Task: estimate the r2SCAN molecular dynamics result for the recoil ejection of SiCl from the surface of Si0.5Ge0.5(100)-(2×1), with one H on each dimer atom, then modified (H replaced by Cl: 4.9 per nm²) (kick along the outward normal to the group SiCl as a whole, which has 3 Si-Ge bonds to the surface and whose Si lies 2.03 Å below the highest atom, 1.22 nm² cell at 0 K) (remark: not checked against measurements; a weaker kick sends it skimming sideways, and might free it in the end; the threshold for a recoil of one of its atoms alone could be quite different).
Answer: E<sub>th</sub> for recoil ejection 7.66 eV and E<sub>th</sub>(recoil)/E<sub>removal</sub>(frozen atoms) 1.32

Task: estimate the PBEsol ΔSCF on r2SCAN+rVV10 geometries result for an O atom (in C4H10AlO3; bonded to 2 O) of the adsorbed product of the step O-AlEt2* + O3 → O-AlEt(CH2CH2-OOOH)* (earlier: AlEt3 monomer binds at O-H and loses Et as C2H6) on OH-terminated α-cristobalite SiO<sub>2</sub>(101) bearing 4.9 single Si–OH groups per square nanometer (coverage 0.61 × 10¹⁴ cm⁻²) (remark: not checked against measurements; the product may have lower forms; less sure, as electrons probably drifted into a level that the hole pulls down).
Answer: oxygen 1s core-level binding-energy shift relative to O bonded to 2 O in gaseous O<sub>3</sub> -7.24 eV

Task: estimate the TASK on r2SCAN+rVV10 geometries result for a shorted capacitor of polar (Pca21) ZrO2 (001) between Mo(110) electrodes (8 cation planes thick, bcc Mo strained to fit the film, abrupt single-domain model, polarization counted from cubic fluorite, with 1/2 O removed for each outermost cation at its top interface, polarized toward the top interface) (remark: the same calculation in HSE06 missed its lab check).
Answer: electron injection barrier at the electrode from which the polarization points away 1.66 eV, Schottky barrier for electrons Φ<sub>Bn</sub> (P toward the contact) 1.26 eV, p-type Schottky barrier with polarisation pointing away from the interface 3.47 eV and p-type Schottky barrier with polarisation pointing towards the interface 3.87 eV

Task: estimate the PBEsol result for the band of the bend of OH bonded to Ga (the higher in wavenumber of 2 such; one mode per cell) at the reacting site before the step O-HfCl3* + H2O → O-HfCl2(OH)* + HCl (earlier: HfCl4 binds at O-H and loses Cl as HCl) on amorphous InGaZnO<sub>4</sub> surface model (OH coverage = 6.9 nm⁻²) (lateral cell size 1.2 nm²) (remark: such values missed their lab check in r2SCAN+rVV10; one small patch, and a learned potential made the glass; other bonds also changed, which the equation doesn't show).
Answer: harmonic vibrational frequency 1042 cm-1

Task: estimate the PBEsol (partly with r2SCAN force constants) + T-matrix result for a gallium substitutional on beryllium in bromellite (BeO) (defect charge of -1) (remark: not checked against measurements; the defect's scattering is probably a little low; a charged defect's resonance can depend on the cell's size).
Answer: lowest resonance frequency in phonon scattering from the phase shifts, including broad resonances 3.1 THz

Q: What does r2SCAN+rVV10 give for a self-standing CeO<sub>2</sub>(111) film of 5 cationic layers derived from the bulk Fm-3m fluorite structure (exchange of one O for 2 F on both faces, 3 per face per 51 Å² cell) (remark: not checked against measurements)?
A: The γ<sub>surf</sub> (mean of both faces, relative to the crystal and free HF and H2O at 0 K) is -0.41 J/m², the energy relative to the bulk cubic (fluorite, Fm-3m) phase and free HF and H2O at 0 K is -129.8 meV per cation, the formation energy of the F-substituted slab from the clean slab and HF with loss of H<sub>2</sub>O, per O replaced by 2 F (negative if favourable) is -1.552 eV, the magnitude of the vacuum-level step across the film is 0.00 eV and the ionisation energy change ΔIE from the bare film (bulk band-edge reference, two-face average) is 1.04 eV.

Q: What does r2SCAN+rVV10 give for strontium and zirconium co-doped zinc blende AlN, 8.33 at.% Sr and 8.33 at.% Zr on the cation sublattice (cell and ions relaxed to zero stress, single Al<sub>40</sub>Sr<sub>4</sub>Zr<sub>4</sub>N<sub>48</sub> SQS cell)?
A: The effective CN of Al is 4.0, the average bond distance of Al to its bonded neighbors is 1.907 Å, the effective CN of Zr is 4.0, the average bond distance of Zr to its bonded neighbors is 2.071 Å, the effective CN of Sr is 4.0 and the average bond distance of Sr to its bonded neighbors is 2.389 Å.

Task: estimate the dielectric-dependent r2SCAN hybrid on r2SCAN geometries result for Cr on Si's site at the Lomer edge dislocation in Si (space group Fd-3m) (Burgers vector 1/2⟨110⟩, line along ⟨110⟩, glide plane (001), core structure: 5/7 ring, one defect per 15.4 Å of line) (remark: the same calculation in r2SCAN missed its lab check; may be much too strong, as the cell's other dislocations add to the shear; the crystal between the cell's cores is strongly sheared).
Answer: segregation energy from the bulk (charge state 0) to the dislocation core (charge state -1), Fermi level at mid-gap, sign chosen so that positive means attraction 1.14 eV

Q: What does HSE06-D3(BJ)//r2SCAN+rVV10 give for the etch step COF2(g) → COF (on 1 O and 1 Zr) + F (on 2 Zr), with the surface's Zr-O and Zr-O formed, and Zr-O parted (COF2 breaking its C-F bond) on clean monoclinic ZrO<sub>2</sub>(001) surface (lateral cell area of 1.07 nm²) (remark: not checked against measurements; the surface is metastable, as it has a lower form)?
A: The adsorption energy before reaction (negative if bound) is -0.56 eV and the reaction energy relative to the separated reactants is -3.64 eV.

Q: What does r2SCAN give for a bismuth substitutional on tantalum in trigonal Ta<sub>2</sub>N (space group P-31m, no. 162) (remark: not checked against measurements)?
A: The Bi impurity formation energy, referenced to bulk Bi and bulk Ta is 5.67 eV.

Task: estimate the HISS result for a zinc substitutional on titanium in anatase TiO<sub>2</sub> (M<sub>tot</sub> = 2 μ_B at q = +2, M<sub>tot</sub> = 1 μ_B at q = +1) (remark: the same atoms are lower as another defect).
Answer: configuration coordinate displacement ΔQ for the +2/+1 transition 2.42 amu^½ Å and largest single-atom relaxation between charge states +2 and +1 0.18 Å

Q: What does r2SCAN ΔSCF on r2SCAN+rVV10 geometries give for a surface Ga atom (bonded to 3 N, and to C of the adsorbate; 0.1 Å above the adsorbate-free surface's top heavy atom) beside intact adsorbed C2H4 on bare GaN(10-10) (coverage 1.01 per nm²) (remark: its lab check passed, but had no case like this; its calibration, in a metal, may not carry over)?
A: The Ga 2p3/2 binding energy (referenced to the vacuum level of the adsorbate-free surface, calibrated to one measured line) is 1121.64 eV.

Task: estimate the PBEsol ΔSCF on r2SCAN+rVV10 geometries result for a surface Ga atom (bonded to 3 O, and to O of the adsorbate; 0.1 Å below the adsorbate-free surface's top heavy atom) beside intact adsorbed acetylacetone (enol) on clean (010) surface of β-Ga<sub>2</sub>O<sub>3</sub> (coverage 0.73 × 10¹⁴ cm⁻²) (remark: its lab check passed, but had no case like this; the surface is metastable, as it has a lower form; at best metastable, as a reacted form is lower; a bond of the surface opens).
Answer: binding energy offset of the gallium 2p3/2 photoemission peak from the substrate's own peak -0.19 eV

Q: What does PBEsol on r2SCAN geometries give for a rhodium substitutional on ruthenium in cubic RuSi (space group Pm-3m, no. 221) (rich limits from the elemental reference phases or the onset of spontaneous vacancy formation, neglecting secondary compound phases) (remark: not checked against measurements)?
A: The solution energy of Rh under Ru-rich conditions, relative to bulk Rh is -0.32 eV and the solution energy of Rh under Si-rich conditions, relative to bulk Rh is -1.24 eV.

Q: What does RPBE//rev-vdW-DF2 give for the reaction Cu(hfac)2* → Cu(CF3C(O)CC(CF3)O)(hfac)* + H* on Al/Cu-terminated η2-CuAl(001) (axes b < c < a) (hfac: hexafluoroacetylacetonate) (remark: this method puts whole depositions too far uphill)?
A: The reaction energy with each species adsorbed separately is 0.01 eV.

Task: estimate the HISS result for an O vacancy with added Cl near the interface of amorphous SiO2 on amorphous InGaZnO4 (5.6 Å into the amorphous SiO2 from interface 1) (remark: one site in one model; a lower state of another sort isn't counted; not checked against measurements).
Answer: defect passivation energy, Cl<sub>2</sub> molecule reference, mid-gap Fermi level of amorphous InGaZnO<sub>4</sub> (negative = energy released) -1.38 eV and reaction energy for passivating the defect with HCl and liberating 1/2 H<sub>2</sub>, Fermi level at the middle of the amorphous InGaZnO<sub>4</sub> band gap (exothermic negative) -0.36 eV

Task: estimate the transition-state theory on RPBE//r2SCAN+rVV10 result for the ligand transfer F* + GeCl4 → Cl* + GeFCl3, which hands Cl to a top Ga atom (originally bonded to 5 F) on fivefold-coordinated site on GaF<sub>3</sub>(01-12) (lateral cell area of 2.01 nm²) (remark: r2SCAN+rVV10 missed its lab check on barriers; this method's largest rise lies between other states).
Answer: log10 r (r in s⁻¹ per free site) from the gas phase at 1 Torr, 150 °C -10.2, log10 r (r in s⁻¹ per free site) from the gas phase at 1 Torr, 250 °C -8.2 and log10 r (r in s⁻¹ per free site) from the gas phase at 1 Torr, 350 °C -6.9

Q: What does r2SCAN+rVV10 give for a free-standing (101) film of 5 cation layers cut from tetragonal (P42/nmc) HfO2 (indexed on a 3.6 × 3.6 × 5.2 Å cell, with 1 H2O taken up on each face per 45 Å² cell) (remark: not checked against measurements; the bare film is only metastable; sensitive to the arrangement of H)?
A: The ionisation energy change ΔIE from the bare film (bulk band-edge reference, two-face average) is -0.45 eV.

Task: estimate the r2SCAN result for defect complex of an oxygen vacancy and an added hydrogen atom near the a-HfO<sub>2</sub>/a-SiO<sub>2</sub> heterointerface (2.7 Å into the a-HfO<sub>2</sub> from interface 1) (remark: one site in one model; shallow levels aren't counted; the passivant doesn't stay bonded at the defect; a nearby site is lower; a lower state of another sort isn't counted; includes a wider rearrangement of the stack).
Answer: stable charge state q at E<sub>F</sub> = E<sub>V</sub> (amorphous HfO<sub>2</sub>) 3 e and equilibrium defect charge in the n-type limit, E<sub>F</sub> = E<sub>C</sub> of amorphous HfO<sub>2</sub> -1 e

Task: estimate the r2SCAN result for polar orthorhombic (Pca21) HfO<sub>2</sub> with In on 6.25% of the cation sites and compensating vacancies on 1.56% of the O sites (-2% biaxially strained (001) film, disorder represented by a single Hf<sub>30</sub>In<sub>2</sub>O<sub>63</sub> SQS, concerted polarization flip via Pbcm as the oxygens pass between cations from one side of their plane to the other) (remark: not checked against measurements).
Answer: polarisation switching barrier 169.7 meV per formula unit, energy difference between the reversed and initial states at fixed dopant positions 10.4 meV per formula unit and P<sub>sp</sub> (half the switching charge along c) 68.3 μC/cm2

Task: estimate the optB88-vdW//rev-vdW-DF2 result for HCOOH on the DMBD-covered Ru(10-15) surface (1.2 DMBD nm⁻²) (1.69 nm² cell, dmbd: 2,3-dimethylbutadiene) (remark: the same calculation in rev-vdW-DF2 missed its lab check on clean surfaces; an adsorbed state may be short-lived).
Answer: ΔE<sub>ads</sub> (negative for stable adsorption) -1.33 eV

Task: estimate the r2SCAN result for Y- and Cl-doped o-ZrO<sub>2</sub> (Pca2₁), Y on 6.25% of cation sites and Cl on 3.12% of anion sites (mechanically free, single Zr<sub>30</sub>Y<sub>2</sub>O<sub>62</sub>Cl<sub>2</sub> SQS, monodomain, long axis as 1, polarization as 3, sign of P taken from the fluorite reference) (remark: not checked against measurements).
Answer: elastic constant C<sub>44</sub> 78 GPa, elastic constant C<sub>55</sub> 77 GPa and elastic constant C<sub>66</sub> 109 GPa

Task: estimate the ωB97M-V//ωB97X-D3(BJ) result for the gas-phase oxidative addition TaHCp2 + NH3 → TaH2(NH2)Cp2.
Answer: κ<sub>Eck</sub> at 100 °C for the highest TS along the path on the singlet PES 3.8, κ<sub>Eck</sub> at 200 °C for the highest TS along the path on the singlet PES 2.2, κ<sub>Eck</sub> at 300 °C for the highest TS along the path on the singlet PES 1.7 and κ<sub>Eck</sub> at 400 °C for the highest TS along the path on the singlet PES 1.5

Q: What does G0W0@ωB97X-D3(BJ)//ωB97X-D3(BJ) give for gaseous MoH(CO) (name: carbonylhydridomolybdenum) (remark: not checked against measurements)?
A: The binding energy of the occupied level numbered 7 from the HOMO, degenerate sets counted once is 16.7 eV, the binding energy of the occupied level numbered 8 from the HOMO, degenerate sets counted once is 17.1 eV, the binding energy of the occupied level numbered 9 from the HOMO, degenerate sets counted once is 19.9 eV and the binding energy of the occupied level numbered 10 from the HOMO, degenerate sets counted once is 36.1 eV.

Q: What does r2SCAN+rVV10 give for H-adsorbed Rh(100) (θ = 7.0 H/nm², initially adsorbate-free surface) (lateral cell area of 1.15 nm²) (remark: from a provisional projection; its electronic state is in doubt)?
A: The pre-modification mean ICOHP of the Rh-Rh back bonds that survive, at surface Rh that becomes bonded to 2 added H is -1.33 eV and the ⟨ICOHP⟩ of intact Rh–Rh backbonds, after modification, surface Rh with 2 added H is -1.18 eV.

Q: What does rev-vdW-DF2 give for SiIN(C(CH<sub>3</sub>)(NCH(CH<sub>3</sub>)<sub>2</sub>))(CH(CH<sub>3</sub>)<sub>2</sub>)* → iPr-amd* + SiI* on Ni/Si-terminated NiSi(010) (axes b < a < c) (iPr-amd: N,N'-diisopropylacetamidinate) (remark: not checked against measurements)?
A: The reaction energy with each species adsorbed separately is -0.73 eV.

Task: estimate the B3LYP-D4/C-PCM with no outer waters result for [Ti(C<sub>2</sub>O<sub>4</sub>)<sub>3</sub>]²⁻(aq) (distorted octahedral, singlet, ligand bound by 6 carboxyl O; ligand, in any protonation state: oxalate).
Answer: highest ν<sub>harm</sub> 1778 cm-1

Q: What does r2SCAN give for a beryllium substitutional on niobium in tetragonal NbAl<sub>3</sub> (space group I4/mmm, no. 139) (rich limits from the elemental reference phases or the onset of spontaneous vacancy formation, neglecting secondary compound phases) (remark: not checked against measurements)?
A: The solution energy of Be under Nb-rich conditions, relative to bulk Be is 3.92 eV and the solution energy of Be under Al-rich conditions, relative to bulk Be is 1.99 eV.

Task: estimate the RPBE//rev-vdW-DF2 result for the reaction Co(CO)2(NO)* → Co(CO)2* + NO* on Co/Si-terminated CoSi2(110).
Answer: activation barrier relative to the adsorbed reactant 0.18 eV

Q: What does DLPNO-CCSD(T)/CBS//B3LYP-D4 plus ωB97M-V/SMD solvation give for cleavage of the Si–O bond in Si(CH<sub>3</sub>)(OH)<sub>2</sub>-OSiH<sub>3</sub>, a molecular model of low-k organosilicate glass, by the OH⁻ ion in water (no added explicit waters, c(etchant) = 1 mol dm⁻³, via an associative pathway) (remark: this method missed its lab check; with so few waters the separated reactants lie too high, so the etchant seems too reactive)?
A: The ΔG(separated reactants → reactant complex) at 25 °C is -47.8 kJ mol⁻¹, the ΔG of TS1 for Si-O bond formation at 25 °C with respect to the separate reactants is 12.3 kJ mol⁻¹, the G<sub>rel</sub> of the intermediate (adduct, 25 °C, separated reactants as reference) is -19.9 kJ mol⁻¹, the ΔG‡(TS2) with respect to the separated reactants for Si–O bond scission at 25 °C is -7.9 kJ mol⁻¹ and the Gibbs free energy change from the separated reactants to the product complex at 25 °C is -43.3 kJ mol⁻¹.

Q: What does r2SCAN+rVV10//rev-vdW-DF2 give for SiH<sub>2</sub>I<sub>2</sub>* dissociation to SiHI<sub>2</sub>* + H* over Si-precovered, Si-terminated Mo<sub>3</sub>Si(110) (8.9 adatoms/nm²) (simulation cell of 1.35 nm² in the surface plane) (remark: the same calculation in rev-vdW-DF2 missed its lab check on clean surfaces' barriers; DFT didn't follow the whole path)?
A: The activation barrier relative to the adsorbed reactant is 0.19 eV and the apparent activation barrier, referenced to the gas-phase reactant is -0.45 eV.

Task: estimate the ωB97M-V//ωB97X-D3(BJ) result for the gas-phase protolysis Ta(NH2)2Br3 + NH3 → Ta(NH2)3Br2 + HBr (remark: this method missed its lab check on activation energies; the saddle lies below the separated products).
Answer: singlet TS enthalpy relative to isolated reactants (T = 298 K) 27.2 kJ mol⁻¹